Simulation summary

N-decorated V_O near the interface between amorphous Al2O3 and monolayer MoS2, 1.5 Å into the amorphous Al2O3 from interface 1; HSE06+D3(BJ) (remark: one site in one model; not checked against measurements); binding energy (positive if bound) relative to a free N atom (charge 0 before and after) 5.93 eV
an O vacancy with added N near the interface of orthorhombic Hf0.5Zr0.5O2(100) on amorphous SiO2, 0.7 Å into the orthorhombic Hf0.5Zr0.5O2 from interface 1; hybrid DFT (HSE06) (remark: one site in one model; a lower state of another sort isn't counted; includes a wider rearrangement of the stack; not checked against measurements); binding energy (positive if bound) relative to a free N atom (charge +2 before and after) 1.94 eV; binding energy (positive if bound) relative to a free N atom (Fermi level at mid-gap of orthorhombic Hf0.5Zr0.5O2) 2.35 eV